According to r2SCAN ΔSCF on r2SCAN+rVV10 geometries, a C atom (in C4H12NSi; bonded to N and 3 C) of the adsorbed product of the step O-H* + SiH2(NHtBu)2 → O-SiH2(NHtBu)* + tBuNH2 on hydroxylated α-Al2O3(0001), with 15.3 bridging OH per nm² (coverage 0.73 per nm²) (remark: not checked against measurements; the product may have lower forms) has an initial-state part of the C 1s shift (relative to C bonded to N and 3 C in gaseous SiH2(NHtBu)2) of -0.05 eV.
At the r2SCAN ΔSCF on r2SCAN+rVV10 geometries level, a C atom (in C4H10AlO; bonded to 3 H and Al) of the adsorbed product of the step Si-H* + AlMe2(OiPr) → Si-AlMe(OiPr)* + CH4 on H-covered Si(100)-p(2×1) with all dimers doubly occupied (one H per dimer Si) (coverage 0.85 × 10¹⁴ cm⁻²) (remark: not checked against measurements; the product may have lower forms) shows an initial-state part of the C 1s shift (relative to C bonded to 3 H and Al in gaseous AlMe2(OiPr)) of 0.38 eV.